Calculated properties

five-coordinate site of α-AlF3(01-12), top Al atom (originally bonded to 5 F) carrying 3 dmae (the surface has 3 F fewer; dmae = 2-dimethylaminoethoxide), 1.92 nm² cell by r²SCAN+rVV10 (remark: a state may be metastable; crowded by its periodic images) → q_Bader(Al) 2.62 e, overall QTAIM (Bader) charge of the ligands -2.38 e, Al atom outward displacement 0.26 Å, shortest Al-surface bond distance, d_min 1.75 Å, CN of Al to the surface (remaining bonds, excluding ligands) 2